Simulation summary

compound, space group, case, functional, remark, result
PtRh2Sc, P4/mmm, -, LAK, -, formation energy -0.82 eV atom⁻¹
AlGaTa4C2(11-20) slab, P-6m2, 7.7 Å thick layer, r²SCAN, -, E_surf 2.86 J/m²
AlSc4SeS2, P2/m, -, HISS, -, average volume per atom 19.3 Å3/atom
RuZrSb(110) slab, F-43m, 15.5 Å thick layer, TM, doubtful: it includes the strain energy of another functional's geometry, E_surf 1.67 J/m²
Nb3V8Al, P3m1, "W substituting for V (site 2 of 4), 1 in 24", PET-OMat-S (machine-learned potential), -, substitutional energy 0.04 eV
3R-NbS2, -, -, rev-vdW-DF2, -, average volume per atom 19.3 Å3/atom
Ba2ZrCrO6, I4/mmm, -, HSE, -, maximum local spin moment 1.821 μB
Zn5TiZr4(110) slab, P4/mmm, 9.2 Å thick layer, PET-OMAD-S (machine-learned potential), -, E_surf 1.80 J/m²
Ti3Ni2Si3, Cmcm, "neutral Ni vacancy, 48-atom cell", GGA-PBEsol, -, mean density of states in a window of roughly ±0.4 eV centred on EF 0.674 states/eV per atom
Pt2VSSe5, Cm, "isolated sheet, 1-layer-thick film", HSE06+D3(BJ), -, magnetic moment per atom 0.11 μB per atom
Fe3H4O2F8, C2/m, "neutral O vacancy defect, pure-element reservoirs, 34-atom supercell", GGA-PBEsol, not the ground state, formation energy E_f 3.67 eV
SnScSr, -, "(100)-oriented film, around 7 Å in thickness, indices relative to the ordered structure's axes, outermost Sc exchanged for Zr", rev-vdW-DF2, -, workfunction 3.56 eV